DFT results

| crystal | symmetry | theory | remark | lattice thermal conductivity along a at 300 K by the Boltzmann equation in r2SCAN+U [W/(m K)] | lattice thermal conductivity along b at 300 K by the Boltzmann equation in r2SCAN+U [W/(m K)] | lattice thermal conductivity along c at 300 K by the Boltzmann equation in r2SCAN+U [W/(m K)] | lattice thermal conductivity in its best direction at 300 K by the Boltzmann equation in r2SCAN+U [W/(m K)] | mean lattice thermal conductivity with one isotope of each element at 300 K by the Boltzmann equation in r2SCAN+U [W/(m K)] |
|---|---|---|---|---|---|---|---|---|
| CaCu3O4 (calcium copper oxide) | #223 | r²SCAN+U | without scattering by spins | 17.40 | 17.40 | 17.40 | 17.40 | 17.88 |